DFT results

trigonal Cs2MoI3Br3 (P-3m1), superlattice, 2/2 stacking
functional: MS-PBEl
mean density of states in a window of roughly ±0.4 eV centred on EF: 0.444 states/eV per atom
spin polarisation near the Fermi level: 79.15 %
maximum atom-resolved spin moment: 1.847 Bohr magnetons